Relaxed structures from a DFT study of interstitial Si in GaAl3P4 (P-43m)

They can include metastable forms and reference structures, such as a clean host or a free molecule. Learned potentials proposed many of the starting structures, and made any amorphous part.

A periodic cell (Al36Ga12P48Si, charge -1, atomic moments summing to 0.4 μB), relaxed in r2SCAN:
97
Lattice="5.4726 10.9453 5.4726 5.4726 5.4726 -10.9453 -5.4726 10.9453 -5.4726" pbc="T T T"
P 1.348 17.813 -15.065
Al 2.72 16.475 -13.676
P 1.363 15.064 -12.338
P 4.093 17.811 -12.306
Al 2.726 13.676 -10.976
Ga -0.009 16.425 -10.959
Ga 5.42 16.411 -10.921
Al 2.73 19.168 -10.943
Ga 5.462 21.893 -10.948
P 4.092 9.598 -9.593
P 1.357 12.337 -9.608
P 4.066 15.029 -9.582
P -1.379 15.056 -9.59
P 1.362 17.79 -9.583
P 4.108 20.517 -9.571
P 6.775 17.717 -9.546
Al 0.055 8.387 -8.326
Al 5.453 8.215 -8.231
Al 2.751 11.001 -8.236
Al 0 13.699 -8.22
Al 5.476 13.693 -8.221
Al 2.729 16.419 -8.209
Al 5.482 19.159 -8.198
Al 2.739 21.867 -8.208
Al 5.471 24.638 -8.239
P 4.083 6.851 -6.857
P 6.839 9.567 -6.872
P 1.399 9.654 -6.859
P -1.377 12.332 -6.862
P 4.114 12.338 -6.854
P 6.89 20.565 -6.912
P 4.119 23.272 -6.89
P 6.849 15.04 -6.842
P 1.359 15.063 -6.838
P 4.097 17.793 -6.845
P 9.532 17.777 -6.807
P 1.381 20.493 -6.833
Ga 5.505 21.93 -5.567
Al 2.798 8.301 -5.507
Al -2.808 8.366 -5.452
Ga 0.001 10.993 -5.475
Ga 5.503 10.957 -5.511
Al -2.74 13.698 -5.486
Al 2.745 13.702 -5.48
Al 8.216 13.674 -5.475
Ga 5.473 16.421 -5.488
Al 8.187 19.185 -5.492
Al 2.773 24.562 -5.455
Ga 10.872 16.446 -5.441
Ga 0.044 16.464 -5.43
Al 2.733 19.119 -5.432
Ga -0.415 6.535 -5.172
P 4.126 20.607 -4.212
P 4.151 9.619 -4.125
P -1.375 9.66 -4.083
P 1.381 12.337 -4.1
P 6.87 12.271 -4.14
P 4.146 15.03 -4.128
P -1.364 15.059 -4.121
P 9.531 15.062 -4.076
P 6.828 17.811 -4.111
P 1.516 7.067 -4.017
P 1.47 17.711 -4.004
Al 2.731 5.479 -2.75
Al 2.727 10.918 -2.751
Al 5.473 13.601 -2.785
Al 5.468 8.212 -2.74
Al -0.003 8.285 -2.713
Al -0.007 13.698 -2.736
Al -2.731 16.417 -2.749
Al 8.145 16.425 -2.706
Al 0.047 19.125 -2.741
Al 2.751 21.86 -2.737
Al 2.975 16.297 -2.5
P 3.924 18.292 -1.611
P 1.357 4.108 -1.393
P 4.106 6.842 -1.365
P -1.356 6.855 -1.4
P 4.096 12.254 -1.391
P 6.882 14.877 -1.403
P -1.366 17.79 -1.383
P 1.282 20.606 -1.356
P 1.351 9.619 -1.33
P 1.344 15.022 -1.332
Si 4.816 15.404 -0.583
Ga -0.005 5.485 -0.015
Al 2.734 8.22 -0.007
Ga 5.47 10.91 -0.008
Al 2.651 13.542 -0.017
P 1.377 17.811 1.332
P 1.371 6.846 1.36
P 4.118 9.552 1.378
P 6.86 12.268 1.367
P 4.013 14.716 1.453
Al 2.835 16.44 2.612
Al 2.739 10.922 2.735
Al 5.508 13.563 2.792

A periodic cell (Al36Ga12P48Si, charge +3, atomic moments summing to 0.4 μB), relaxed in r2SCAN:
97
Lattice="5.4726 10.9453 5.4726 5.4726 5.4726 -10.9453 -5.4726 10.9453 -5.4726" pbc="T T T"
P 1.356 17.83 -15.01
Al 2.747 16.424 -13.633
P 4.091 12.315 -12.315
P 1.373 15.036 -12.323
P 4.091 23.246 -12.317
Ga -0.008 10.956 -10.948
Al 2.754 13.691 -10.934
Ga 0.089 16.345 -10.867
Al 2.753 19.124 -10.942
Ga 5.468 21.885 -10.947
P 1.358 12.33 -9.584
P -1.384 15.053 -9.581
P 4.105 15.064 -9.573
P 1.373 17.806 -9.559
P 4.09 20.524 -9.589
P 6.834 23.252 -9.573
P 4.155 9.544 -9.53
Al 2.654 8.214 -8.202
Si 5.571 8.216 -8.208
Al 2.743 11.075 -8.176
Al -0.002 13.701 -8.192
Al 5.48 13.711 -8.216
Al 2.74 16.415 -8.2
Al 0.005 19.155 -8.176
Al 5.469 19.153 -8.23
Al 2.734 21.877 -8.208
Al 5.476 24.599 -8.201
P 4.15 6.892 -6.883
P 6.824 9.549 -6.875
P 6.83 20.543 -6.85
P 1.346 9.597 -6.823
P -1.4 12.333 -6.847
P 4.126 12.357 -6.818
P 1.365 15.063 -6.835
P 6.861 15.056 -6.841
P 4.092 17.818 -6.844
P 1.366 20.532 -6.836
P 4.096 23.257 -6.846
Ga 5.373 16.332 -5.555
Al 8.212 19.136 -5.598
Ga 5.46 10.95 -5.469
Al -2.72 13.727 -5.466
Al 2.72 13.703 -5.461
Al 8.202 13.656 -5.483
Ga 0.005 16.436 -5.466
Ga 10.925 16.427 -5.467
Al 2.706 19.157 -5.467
Al 2.738 24.609 -5.472
Ga -0.105 11.036 -5.371
Al 2.738 8.242 -5.334
P 1.359 6.833 -4.089
P -1.401 9.571 -4.077
P 4.127 9.604 -4.068
P 1.381 12.322 -4.09
P 6.847 12.299 -4.111
P 4.091 15.048 -4.077
P 9.595 15.018 -4.123
P -1.35 15.055 -4.101
P 1.36 17.801 -4.087
P 6.821 17.782 -4.108
P 4.07 20.555 -4.12
Al 8.211 16.286 -2.76
Al -2.721 16.422 -2.77
Al 2.755 5.482 -2.725
Al 0.002 8.221 -2.712
Al 2.733 10.958 -2.706
Al 0.008 13.691 -2.726
Al 5.472 13.66 -2.744
Al 2.705 16.418 -2.731
Al -0.017 19.162 -2.724
Al 5.307 19.164 -2.728
Al 2.703 21.902 -2.729
P 1.385 4.095 -1.387
P 4.102 6.848 -1.361
P 1.37 9.582 -1.361
P -1.354 12.319 -1.365
P 4.105 12.327 -1.363
P 1.366 15.049 -1.361
P 6.834 15.038 -1.357
P 4.066 17.775 -1.341
P 1.356 20.54 -1.348
Ga 0.105 5.549 -0.075
Al 2.75 8.228 0.001
Ga 0.01 10.948 0.008
Ga 5.468 10.95 0.001
Al 2.737 13.688 -0.001
Ga 5.466 16.416 0.004
Al 2.704 19.16 0.017
P 1.381 6.868 1.381
P 4.109 9.584 1.371
P 1.373 12.323 1.367
P 6.838 12.32 1.364
P 4.104 15.054 1.367
Al 2.732 10.945 2.711
Al 5.481 13.692 2.711
Al 2.741 16.42 2.722
P 4.123 12.306 4.072

A periodic cell (Al18Ga6P24Si, charge +2), relaxed in r2SCAN with forces of up to 0.20 eV/Å left:
49
Lattice="-5.4726 -5.4726 5.4726 -5.4726 5.4726 5.4726 -5.4726 0 -10.9453" pbc="T T T"
Al -8.196 -0.01 -8.175
P -9.551 -1.425 -6.811
P -6.793 1.341 -6.849
P -9.547 4.086 -6.828
Si -9.537 -4.148 -6.617
Ga -10.927 -0.008 -5.461
Ga -5.37 0.031 -5.478
Al -8.154 2.701 -5.457
Al -7.992 -2.578 -5.348
P -9.543 -4.151 -4.161
P -12.256 -1.435 -4.144
P -9.549 1.339 -4.104
P -6.693 -1.277 -4.015
P -12.402 3.943 -3.987
Al -2.693 -0.054 -2.763
Al -10.917 -2.755 -2.746
Al -8.171 0.02 -2.705
Al -10.894 2.679 -2.693
P -9.535 -1.398 -1.4
P -4.05 -1.38 -1.352
P -6.796 1.373 -1.363
P -9.54 4.095 -1.382
P -12.303 1.324 -1.318
Al -8.161 -2.75 -0.024
Ga -10.889 -0.07 0.029
Ga -5.432 0.002 -0.016
Al -8.177 2.716 -0.01
P -6.828 -1.347 1.326
P -9.491 -4.099 1.377
P -12.258 -1.424 1.367
P -4.062 1.341 1.383
P -9.548 1.355 1.353
P -6.814 4.066 1.354
Al -5.495 -2.722 2.633
Al -10.889 -2.769 2.739
Al -13.607 -0.06 2.711
Al -8.188 -0.012 2.72
Al -5.463 2.708 2.714
Al -10.87 2.708 2.761
P -6.79 -4.147 4.11
P -9.527 -1.396 4.092
P -12.284 1.347 4.076
P -6.803 1.334 4.097
Ga -10.947 -0.065 5.433
Al -8.211 2.66 5.444
Al -8.19 -2.771 5.466
Ga -5.657 5.229 5.592
P -9.566 1.302 6.808
Al -8.13 -0.088 8.106

A periodic cell (Al18Ga6P24Si, charge +2), relaxed in r2SCAN with forces of up to 0.11 eV/Å left:
49
Lattice="-5.4726 -5.4726 5.4726 -5.4726 5.4726 5.4726 -5.4726 0 -10.9453" pbc="T T T"
P -6.845 -1.338 -9.549
Al -8.256 0.077 -8.142
P -9.553 -1.398 -6.844
P -6.8 1.355 -6.819
Si -10.957 2.758 -5.458
Ga -10.947 -5.281 -5.444
Al -8.183 -2.708 -5.438
Ga -10.953 -0.139 -5.442
Ga -5.444 0.014 -5.417
Al -8.07 2.752 -5.436
P -9.543 -4.05 -4.051
P -6.824 -1.352 -4.085
P -9.573 1.375 -4.081
P -12.346 -1.406 -4.049
Al -10.927 -2.716 -2.69
Al -5.476 -2.731 -2.717
Al -8.159 -0.046 -2.665
Al -2.745 0.018 -2.725
Al -13.64 0.075 -2.746
Al -5.466 2.74 -2.708
Al -10.934 2.759 -2.591
P -6.846 -4.074 -1.351
P -4.126 -1.331 -1.374
P -6.848 1.384 -1.352
P -9.584 -1.351 -1.329
P -15.046 -1.342 -1.333
P -12.309 1.371 -1.312
P -9.551 4.139 -1.321
Al -8.209 -2.723 0.023
Ga -10.921 0.01 0.048
Ga -5.5 0.007 0.002
Al -8.209 2.733 0.022
P -9.569 -4.077 1.398
P -6.836 -1.354 1.378
P -12.288 -1.33 1.425
P -9.569 1.386 1.399
P -4.109 1.366 1.363
P -6.866 4.138 1.368
Al -5.474 2.768 2.636
Al -5.489 -2.717 2.741
Al -8.264 -0.051 2.708
Al -13.669 0.023 2.772
P -6.875 -4.053 4.1
P -9.594 -1.354 4.136
P -6.854 1.376 4.12
Al -8.235 -2.716 5.486
Ga -10.975 0.013 5.465
Al -8.35 2.755 5.497
P -9.621 1.354 6.869

A periodic cell (Al18Ga6P24Si), relaxed in r2SCAN with forces of up to 0.14 eV/Å left:
49
Lattice="-5.4726 -5.4726 5.4726 -5.4726 5.4726 5.4726 -5.4726 0 -10.9453" pbc="T T T"
P -6.807 1.377 -6.836
Al -8.152 -2.629 -5.514
Ga -5.441 0.018 -5.496
Al -8.175 2.697 -5.448
Si -11.339 -4.414 -4.431
P -12.264 -1.32 -4.118
P -6.794 -1.319 -4.115
P -9.566 1.35 -4.118
P -9.309 -3.721 -3.79
Al -2.787 -0.048 -2.814
Al -10.959 2.684 -2.76
Al -5.494 -2.742 -2.744
Al -8.193 0.009 -2.74
Al -10.921 -2.538 -2.569
P -4.121 -1.398 -1.404
P -6.828 1.371 -1.392
P -9.596 4.086 -1.409
P -12.331 1.366 -1.346
P -9.538 -1.241 -1.247
Al -8.189 -2.735 0.005
Ga -5.48 -0.04 -0.049
Al -8.23 2.704 -0.036
Ga -10.953 0.063 0.074
P -9.585 -4.09 1.329
P -4.107 1.309 1.288
P -6.867 4.056 1.327
P -12.324 -1.356 1.382
P -6.821 -1.385 1.364
P -9.57 1.388 1.405
Al -2.65 0.041 2.622
Al -5.484 2.642 2.632
Al -5.435 -2.756 2.701
Al -10.922 -2.73 2.734
Al -8.209 -0.042 2.722
Al -13.651 0.001 2.785
P -3.979 3.908 3.915
P -6.864 -4.171 3.959
P -4.056 -1.348 4.028
P -9.518 -1.426 4.12
P -12.282 1.35 4.134
P -6.837 1.329 4.06
Ga -5.694 4.89 5.001
Ga -5.432 0.001 5.418
Al -8.311 2.599 5.399
Al -8.107 -2.821 5.51
Ga -10.943 -0.086 5.455
P -9.63 1.283 6.823
P -6.971 3.876 6.782
Al -8.187 0.026 8.17

A periodic cell (Al18Ga6P24Si, charge -1, atomic moments summing to 0.4 μB), relaxed in r2SCAN with forces of up to 0.30 eV/Å left:
49
Lattice="-5.4726 -5.4726 5.4726 -5.4726 5.4726 5.4726 -5.4726 0 -10.9453" pbc="T T T"
P -6.809 1.365 -6.898
Al -8.19 -2.659 -5.478
Ga -5.447 0.026 -5.519
Al -8.184 2.685 -5.489
Si -10.464 -3.717 -5.001
P -12.316 -1.335 -4.082
P -6.781 -1.307 -4.135
P -9.568 1.357 -4.108
P -8.894 -3.694 -3.416
Al -2.826 -0.076 -2.853
Al -5.525 -2.77 -2.733
Al -10.909 -2.658 -2.677
Al -13.682 0.018 -2.701
Al -8.193 -0.008 -2.746
Al -10.965 2.68 -2.734
Al -5.431 2.702 -2.739
P -4.129 -1.418 -1.397
P -6.82 1.344 -1.381
P -9.591 4.03 -1.355
P -9.563 -1.289 -1.297
P -12.327 1.363 -1.311
Al -8.17 -2.744 -0.022
Ga -5.453 -0.038 -0.02
Al -8.207 2.676 -0.002
Ga -10.935 0.031 0.062
P -9.576 -4.097 1.295
P -4.078 1.359 1.285
P -6.84 4.039 1.348
P -12.285 -1.423 1.368
P -6.816 -1.387 1.375
P -9.571 1.365 1.417
Al -8.199 -0.033 2.736
Al -2.718 0.037 2.658
Al -5.464 2.655 2.683
Al -5.475 -2.769 2.79
Al -13.529 -0.163 2.905
P -6.958 -4.226 3.948
P -4.066 -1.303 4.043
P -4.069 3.974 4.02
P -9.531 -1.408 4.113
P -6.84 1.342 4.093
P -12.209 1.278 4.214
Ga -5.642 5.155 5.277
Al -8.111 -2.785 5.441
Ga -5.461 -0.013 5.46
Al -8.257 2.666 5.458
Ga -10.859 -0.063 5.552
P -6.914 3.977 6.845
P -9.572 1.353 6.901

A periodic cell (Al18Ga6P24Si, charge -1, atomic moments summing to 0.4 μB), relaxed in r2SCAN with forces of up to 0.28 eV/Å left:
49
Lattice="-5.4726 -5.4726 5.4726 -5.4726 5.4726 5.4726 -5.4726 0 -10.9453" pbc="T T T"
P -6.881 1.365 -6.876
Al -8.117 -2.65 -5.499
Ga -5.428 0.068 -5.534
Al -8.25 2.764 -5.52
P -6.753 -1.271 -4.157
P -9.573 1.372 -4.155
P -9.158 -3.457 -3.537
Al -5.487 -2.72 -2.766
Al -8.215 0 -2.781
Al -2.777 -0.027 -2.793
Al -10.892 2.769 -2.801
Al -11.063 -2.582 -2.633
Al -13.746 0.024 -2.59
P -4.12 -1.393 -1.397
P -12.235 1.44 -1.404
P -6.85 1.369 -1.413
P -9.559 4.163 -1.44
P -9.592 -1.27 -1.315
Ga -5.501 -0.037 -0.059
Al -8.237 2.746 -0.069
Al -8.195 -2.718 -0.047
Ga -10.94 0.072 0.028
Si -14.638 0.416 0.355
P -9.543 -4.085 1.312
P -12.29 -1.382 1.344
P -4.13 1.29 1.296
P -6.878 4.063 1.328
P -6.85 -1.373 1.358
P -9.563 1.409 1.373
Al -5.562 2.587 2.612
Al -10.919 -2.761 2.693
Al -5.505 -2.758 2.747
Al -13.596 0.038 2.744
Al -8.247 -0.029 2.72
Al -2.791 -0.027 2.726
P -4.215 3.904 3.929
P -6.951 -4.11 4.042
P -9.599 -1.394 4.102
P -4.143 -1.381 4.124
P -6.902 1.323 4.091
P -12.229 1.36 4.147
Ga -5.784 5.222 5.284
Al -8.24 -2.744 5.481
Ga -10.928 -0.03 5.516
Ga -5.515 -0.004 5.484
Al -8.299 2.658 5.466
P -6.98 3.992 6.847
P -6.926 -1.318 6.865
P -9.612 1.325 6.896

A periodic cell (Al18Ga6P24Si, charge +1, atomic moments summing to 0.3 μB), relaxed in r2SCAN with forces of up to 0.25 eV/Å left:
49
Lattice="-5.4726 -5.4726 5.4726 -5.4726 5.4726 5.4726 -5.4726 0 -10.9453" pbc="T T T"
P -6.846 1.343 -6.918
Ga -5.544 -0.107 -5.622
Al -8.214 -2.766 -5.532
Al -8.19 2.705 -5.525
Ga -10.855 5.366 -5.455
P -6.86 -1.397 -4.162
P -4.143 1.31 -4.227
P -9.569 1.353 -4.169
P -9.565 -4.129 -4.147
Al -10.944 -2.759 -2.796
Al -2.763 -0.124 -2.766
Al -8.217 -0.016 -2.807
Al -10.943 2.698 -2.798
Al -5.556 2.709 -2.777
P -6.859 -4.095 -1.429
P -9.592 -1.369 -1.443
P -4.127 -1.416 -1.401
P -6.864 1.346 -1.425
P -12.314 1.352 -1.422
P -9.563 4.068 -1.45
Al -8.222 -2.726 -0.104
Ga -10.944 -0.007 -0.067
Ga -5.457 0.027 -0.074
Al -8.214 2.72 -0.06
P -12.31 -1.37 1.299
P -6.839 -1.365 1.316
P -9.587 1.371 1.303
P -4.109 1.359 1.326
P -6.835 4.078 1.309
Al -5.419 -2.733 2.691
Al -13.674 -0.021 2.681
Al -2.739 -0.02 2.676
Al -8.21 0.063 2.683
Al -10.955 2.724 2.674
Al -5.464 2.727 2.689
Si -8.357 -2.944 2.821
P -6.779 -4.162 4.087
P -4.093 -1.368 4.066
P -9.61 -1.316 4.083
P -6.828 1.371 4.058
Ga -5.462 -0.006 5.418
Al -8.201 2.719 5.423
Al -8.219 -2.756 5.501
Ga -11.004 0.086 5.48
P -6.825 -1.373 6.79
P -9.557 1.365 6.808
P -6.844 4.075 6.802
Al -8.193 -0.018 8.163
P -9.543 -1.404 9.517

A periodic cell (Al18Ga6P24Si, charge +1, atomic moments summing to 0.5 μB), relaxed in r2SCAN with forces of up to 0.15 eV/Å left:
49
Lattice="-5.4726 -5.4726 5.4726 -5.4726 5.4726 5.4726 -5.4726 0 -10.9453" pbc="T T T"
Al -8.061 0.102 -8.342
P -9.41 3.903 -7.005
P -9.474 -1.279 -6.93
P -6.739 1.358 -6.824
Ga -10.851 4.82 -5.553
Al -8.16 -2.639 -5.535
Ga -10.883 0.01 -5.529
Al -8.119 2.654 -5.455
Ga -5.408 -0.01 -5.444
Si -11.755 -4.166 -4.651
P -9.515 -3.949 -4.095
P -12.267 -1.335 -4.143
P -6.808 -1.347 -4.099
P -9.538 1.341 -4.113
P -12.37 3.829 -4.045
Al -5.465 -2.731 -2.742
Al -8.165 0.013 -2.728
Al -2.731 -0.012 -2.706
Al -10.895 2.626 -2.677
Al -10.89 -2.613 -2.627
P -6.874 -4.08 -1.394
P -4.091 -1.388 -1.364
P -6.82 1.389 -1.371
P -9.57 4.092 -1.379
P -9.527 -1.288 -1.302
P -12.316 1.339 -1.326
Al -8.195 -2.723 0.014
Ga -5.479 -0.017 -0.037
Al -8.2 2.743 -0.008
Ga -10.942 0.014 0.054
P -4.101 1.363 1.278
P -9.539 -4.091 1.398
P -12.324 -1.366 1.373
P -6.826 -1.356 1.359
P -9.57 1.399 1.366
P -6.849 4.112 1.375
Al -5.489 2.66 2.645
Al -10.944 -2.725 2.732
Al -5.39 -2.648 2.705
Al -13.699 -0.008 2.734
Al -8.205 0.015 2.695
P -6.83 -3.962 4.059
P -9.628 -1.285 4.055
P -6.825 1.343 4.07
Al -8.307 -2.611 5.423
Al -8.264 2.62 5.427
Ga -11.007 0.013 5.454
P -9.623 1.329 6.839
Al -8.171 0.041 8.171

A periodic cell (Al18Ga6P24Si, charge +3, atomic moments summing to 0.5 μB), relaxed in r2SCAN:
49
Lattice="-5.4726 -5.4726 5.4726 -5.4726 5.4726 5.4726 -5.4726 0 -10.9453" pbc="T T T"
P -6.853 -1.366 -9.563
P -6.884 1.345 -6.829
Al -8.218 -2.728 -5.611
Ga -5.395 0.077 -5.549
Al -8.238 2.736 -5.483
P -9.552 -4.082 -4.076
P -6.865 -1.392 -4.077
P -9.603 1.382 -4.126
P -4.114 1.354 -4.068
Al -10.957 2.737 -2.759
Al -11.095 -2.733 -2.743
Si -8.208 -2.744 -2.738
Al -2.72 -0.007 -2.717
Al -8.21 0.146 -2.737
Al -5.467 2.739 -2.714
P -6.867 -4.082 -1.4
P -9.554 -1.393 -1.399
P -12.307 1.35 -1.402
P -9.592 4.055 -1.351
P -4.08 -1.35 -1.34
P -6.819 1.382 -1.346
Ga -5.463 -0.001 0.011
Al -8.183 2.736 0.011
Al -8.205 -2.729 0.138
Ga -11.022 0.075 0.072
P -12.3 -1.414 1.348
P -6.822 -1.349 1.389
P -9.539 1.345 1.355
P -4.114 1.373 1.365
P -6.851 4.107 1.381
Al -5.475 -2.745 2.736
Al -13.684 -0.138 2.736
Al -2.765 0 2.712
Al -10.799 2.742 2.742
Al -5.475 2.724 2.736
Al -8.186 0.001 2.76
P -6.848 -4.087 4.105
P -9.567 -1.368 4.09
P -4.128 -1.35 4.082
P -6.837 1.374 4.107
Ga -5.571 5.38 5.376
Al -8.226 -2.746 5.477
Ga -5.484 0.001 5.458
Al -8.196 2.727 5.47
Ga -10.848 -0.093 5.567
P -6.867 -1.348 6.812
P -9.575 1.385 6.842
Al -8.229 -0.007 8.19
P -9.57 -1.368 9.563

A periodic cell (Al18Ga6P24Si, charge +1, atomic moments summing to 0.5 μB), relaxed in r2SCAN with forces of up to 0.14 eV/Å left:
49
Lattice="-5.4726 -5.4726 5.4726 -5.4726 5.4726 5.4726 -5.4726 0 -10.9453" pbc="T T T"
P -6.756 1.297 -6.853
Al -8.202 -2.693 -5.563
Ga -5.436 -0.042 -5.45
Al -8.1 2.652 -5.541
Ga -10.069 4.609 -4.947
P -9.562 1.38 -4.164
P -9.576 -4.058 -4.132
P -6.87 -1.375 -4.122
Al -5.485 -2.731 -2.778
Al -8.221 0.015 -2.765
Al -2.767 -0.003 -2.759
Al -10.894 2.738 -2.752
Al -11.008 -2.691 -2.742
P -6.875 -4.061 -1.413
P -4.132 -1.357 -1.403
P -9.589 -1.345 -1.404
P -12.305 1.394 -1.403
P -6.852 1.383 -1.407
P -9.56 4.105 -1.378
Al -8.242 -2.718 -0.03
Ga -10.926 0.027 -0.032
Ga -5.51 0 -0.044
Al -8.186 2.749 -0.021
P -12.308 -1.352 1.304
P -6.87 -1.36 1.335
P -1.392 -1.354 1.337
P -9.574 1.4 1.33
P -4.144 1.394 1.287
P -6.841 4.148 1.344
P -9.583 -4.087 1.359
Al -10.965 -2.715 2.703
Al -5.464 -2.68 2.7
Al -13.666 -0.029 2.726
Al -8.228 0.022 2.688
Al -2.754 0.097 2.705
Al -5.515 2.722 2.669
P -6.899 -4.023 4.045
P -9.65 -1.286 4.044
P -4.101 -1.325 4.05
P -6.851 1.376 4.059
Al -8.306 -2.623 5.407
Ga -5.468 0.031 5.424
Ga -10.981 0.065 5.436
Al -8.233 2.737 5.385
Si -6.43 -4.483 6.202
P -6.847 -1.321 6.774
P -9.587 1.417 6.813
Al -8.172 0.073 8.137
P -9.406 -1.509 9.38

A periodic cell (Al18Ga6P24Si, charge +4), relaxed in HSE06:
49
Lattice="-5.4726 -5.4726 5.4726 -5.4726 5.4726 5.4726 -5.4726 0 -10.9453" pbc="T T T"
Al -8.132 -0.112 -8.253
P -6.722 1.439 -6.897
P -9.513 -1.384 -6.847
Ga -10.79 0.105 -5.58
Al -8.135 -2.7 -5.462
Ga -10.998 -5.367 -5.378
Ga -5.29 -0.109 -5.352
Al -8.14 2.786 -5.332
P -9.519 -4.059 -4.051
P -6.791 -1.371 -4.091
P -9.514 1.357 -4.078
P -12.233 4.05 -4.128
P -12.191 -1.415 -4.049
Al -2.705 -0.005 -2.762
Si -10.788 -2.724 -2.733
Al -8.138 -0.013 -2.74
Al -13.615 0.137 -2.693
Al -10.881 2.735 -2.71
P -15.012 -1.357 -1.351
P -9.544 -1.409 -1.396
P -4.032 -1.373 -1.385
P -6.818 1.382 -1.366
P -9.513 4.101 -1.384
P -12.239 1.388 -1.321
Ga -5.537 -0.115 -0.12
Al -8.132 -2.771 -0.01
Ga -10.897 -0.012 0.013
Al -8.177 2.725 0.012
P -6.816 4.118 1.344
P -9.525 -4.062 1.375
P -6.801 -1.381 1.374
P -12.247 -1.33 1.415
P -9.527 1.35 1.355
P -4.059 1.373 1.375
Al -5.396 -2.738 2.69
Al -8.186 -0.022 2.708
Al -10.875 2.719 2.727
Al -5.591 2.738 2.743
Al -2.75 2.746 2.739
Al -10.897 -2.74 2.763
Al -13.602 0.019 2.802
P -6.76 -4.122 4.041
P -9.52 -1.367 4.113
P -6.849 1.331 4.116
P -12.227 1.378 4.111
Al -8.141 -2.777 5.342
Ga -10.894 -0.013 5.469
Al -8.185 2.73 5.464
P -9.516 1.347 6.821

A periodic cell (Al18Ga6P24Si, charge +3, net moment 1 μB), relaxed in HSE06:
49
Lattice="-5.4726 -5.4726 5.4726 -5.4726 5.4726 5.4726 -5.4726 0 -10.9453" pbc="T T T"
Al -8.141 -0.115 -8.243
P -6.721 1.412 -6.88
P -9.517 -1.395 -6.849
Al -8.143 -2.704 -5.458
Ga -10.796 0.076 -5.541
Ga -10.989 -5.374 -5.392
Ga -5.312 -0.08 -5.398
Al -8.131 2.783 -5.349
P -9.534 -4.063 -4.051
P -12.192 -1.399 -4.056
P -6.784 -1.365 -4.103
P -9.501 1.37 -4.085
P -12.236 4.052 -4.123
Al -2.704 -0.007 -2.756
Si -10.801 -2.725 -2.723
Al -8.133 -0.01 -2.746
Al -13.613 0.132 -2.702
Al -10.874 2.736 -2.717
P -9.537 -1.396 -1.394
P -4.032 -1.383 -1.388
P -6.805 1.363 -1.366
P -9.5 4.089 -1.378
P -15.01 -1.338 -1.344
P -12.24 1.396 -1.324
Ga -5.51 -0.109 -0.095
Al -8.146 -2.775 -0.007
Ga -10.892 -0.005 0.008
Al -8.16 2.72 0.008
P -6.809 4.121 1.347
P -9.526 -4.082 1.38
P -6.814 -1.384 1.367
P -12.242 -1.325 1.413
P -9.521 1.353 1.353
P -4.075 1.356 1.36
Al -5.412 -2.735 2.699
Al -8.179 -0.016 2.713
Al -10.878 2.726 2.72
Al -5.575 2.736 2.748
Al -2.754 2.731 2.739
Al -10.899 -2.745 2.758
Al -13.609 0.016 2.797
P -6.776 -4.109 4.055
P -9.53 -1.359 4.105
P -6.83 1.327 4.123
P -12.234 1.381 4.105
Al -8.151 -2.759 5.358
Ga -10.895 -0.003 5.468
Al -8.175 2.727 5.462
P -9.521 1.361 6.825

A periodic cell (Al18Ga6P24Si, charge +2), relaxed in HSE06:
49
Lattice="-5.4726 -5.4726 5.4726 -5.4726 5.4726 5.4726 -5.4726 0 -10.9453" pbc="T T T"
P -6.881 1.349 -6.839
Al -8.221 -2.723 -5.587
Ga -5.414 0.068 -5.527
Al -8.229 2.735 -5.484
P -9.587 -4.123 -4.113
P -6.83 -1.345 -4.114
P -9.604 1.388 -4.127
P -4.102 1.366 -4.075
Al -10.962 2.741 -2.753
Si -8.204 -2.75 -2.738
Al -11.068 -2.734 -2.744
Al -2.722 -0.007 -2.719
Al -8.208 0.131 -2.741
P -9.583 -1.347 -1.369
P -12.316 1.362 -1.396
P -9.593 4.058 -1.352
P -4.088 -1.348 -1.338
P -6.817 1.387 -1.348
Ga -5.461 0.007 0.012
Ga -11.002 0.065 0.05
Al -8.193 2.734 0.01
Al -8.203 -2.723 0.113
P -12.297 -1.41 1.348
P -1.391 -1.375 1.376
P -6.817 -1.348 1.39
P -9.544 1.345 1.364
P -4.11 1.376 1.367
P -6.856 4.098 1.383
Al -5.477 -2.755 2.737
Al -13.685 -0.13 2.734
Al -2.762 -0.003 2.713
Al -10.827 2.742 2.742
Al -5.476 2.731 2.736
Al -10.933 -2.731 2.752
Al -8.189 -0.003 2.76
P -6.841 -4.108 4.107
P -9.559 -1.376 4.098
P -4.134 -1.349 4.081
P -12.304 1.35 4.109
P -6.841 1.378 4.105
Ga -5.538 5.393 5.411
Al -8.214 -2.751 5.473
Ga -10.881 -0.079 5.539
Ga -5.487 0.008 5.458
Al -8.21 2.721 5.476
P -6.86 -1.346 6.811
P -9.581 1.365 6.845
Al -8.227 -0.009 8.195
P -9.569 -1.376 9.562

A periodic cell (Al18Ga6P24Si, charge +1, net moment 1 μB), relaxed in HSE06:
49
Lattice="-5.4726 -5.4726 5.4726 -5.4726 5.4726 5.4726 -5.4726 0 -10.9453" pbc="T T T"
P -6.762 -1.279 -9.51
Al -8.192 0.026 -8.161
P -9.547 -1.363 -6.811
P -6.844 1.402 -6.804
Al -8.232 2.749 -5.451
Ga -10.906 -5.408 -5.442
Al -8.178 -2.718 -5.444
Ga -10.905 0.002 -5.431
Ga -5.488 0.026 -5.445
P -9.544 -4.06 -4.06
P -12.284 -1.356 -4.07
P -6.835 -1.341 -4.072
P -9.565 1.385 -4.063
Al -10.933 -2.73 -2.694
Al -5.414 -2.682 -2.736
Al -13.652 -0.002 -2.717
Al -8.196 0.019 -2.703
Al -2.775 0.07 -2.661
Al -5.52 2.737 -2.722
Al -10.923 2.759 -2.699
P -12.31 1.386 -1.361
P -6.837 -4.056 -1.343
P -9.545 -1.377 -1.349
P -15.046 -1.328 -1.348
P -4.093 -1.331 -1.301
P -6.856 1.389 -1.306
P -9.572 4.119 -1.304
Ga -10.985 -0.045 -0.025
Ga -5.474 0.031 0.044
Al -8.215 -2.694 0.093
Al -8.33 2.641 0.076
P -9.584 -4.082 1.405
P -12.331 -1.37 1.383
P -6.84 -1.326 1.42
P -9.671 1.288 1.391
P -4.096 1.381 1.414
P -7.022 3.95 1.572
Al -13.697 -0.025 2.744
Al -5.482 -2.682 2.77
Al -8.185 0.094 2.762
Al -5.433 2.718 2.809
P -6.833 -4.055 4.132
P -9.552 -1.348 4.133
P -6.808 1.393 4.188
Si -9.985 0.994 4.734
Ga -11.825 -0.865 4.952
Al -8.105 2.855 5.547
Al -8.186 -2.732 5.56
P -9.521 1.449 6.893
